r2SCAN predicts that nickel on the gallium sublattice at the P-core 90° Shockley partial dislocation in GaP (F-43m) (Burgers vector 1/6⟨112⟩, line along ⟨110⟩, glide plane (111), core structure: glide set, with the double-period reconstruction, one defect per 15.4 Å of line) has a d_NN(Ni) at the dislocation core, q = -2 of 2.18 Å, a Löwdin atomic charge of Ni at the dislocation core (defect charge state -2) of 0.62 e, a local magnetic moment of Ni at the dislocation core, charge state -2 (Hirshfeld partitioning) of 0.63 μB, a separation between the most favourable binding site and the centre of the dislocation core in charge state -2 of 0.8 Å and a percentage excess in Voronoi volume, in the pristine core, at its preferred site in charge state -2 of 4.0 %.
r2SCAN gives amorphous Zr2Al2O7 with one added Ni atom (charge state +1, averaged over the lowest-energy site in each cell) (remark: this method missed its lab check; a learned potential made the glass) a nearest-neighbor distance of Ni of 1.96 Å.
r2SCAN predicts that an extra Ni atom in low-density amorphous SiO2 (charge state +1, averaged over the lowest-energy site in each cell) (remark: this method missed its lab check; the glass is a bond-switching model) has a nearest-neighbor distance of Ni of 2.02 Å.